{"formula": "hexagonal intermetallic Fe2Co2PtNi", "sg": "P6mm, hexagonal", "case": "(1,1) superlattice", "xc": "PBEsol+DMFT", "largest lasting moment of a d shell in the paramagnet [μB]": 1.984, "largest instantaneous moment of a d shell [μB]": 2.464}
{"formula": "tetragonal intermetallic TaVIr2", "sg": "P4/mmm, tetragonal", "case": "(1,1) superlattice", "xc": "PBEsol+DMFT", "largest lasting moment of a d shell in the paramagnet [μB]": 0.362, "largest instantaneous moment of a d shell [μB]": 1.871, "mass enhancement of the quasiparticles": 1.219}